Computed values

Formula	Method	Remark	Calculated gap with tail states [eV]
amorphous In-Si-O (In:Si = 14:1)	DD-PBE0	a learned potential made the glass; not checked against measurements; larger cells give narrower gaps	2.80
amorphous TiO2	DD-PBE0 on r2SCAN+rVV10 cells	a learned potential made the glass	4.30
amorphous InGaZnO4 of low density (5.24 g/cm³)	TASK	a learned potential made the glass; this method's gaps are too narrow, to judge by measurements; larger cells give narrower gaps	2.39
a-TiSi2O6	HSE06 on r2SCAN+rVV10 cells	a learned potential made the glass	5.08
amorphous indium-gallium-zinc oxide with a cation ratio of In:Ga:Zn = 2:1:1	HSE06	a learned potential made the glass; this method's gaps are too narrow, to judge by measurements; larger cells give narrower gaps	2.33
amorphous Ga-Zn-O (Ga:Zn = 1:2)	G0W0 from r2SCAN	a learned potential made the glass; larger cells give narrower gaps	3.38
a-As2Se3	HSE06 on r2SCAN+rVV10 cells	a learned potential made the glass	2.00
amorphous SiO2 of low density	r2SCAN on r2SCAN+rVV10 cells	the glass is a bond-switching model	6.48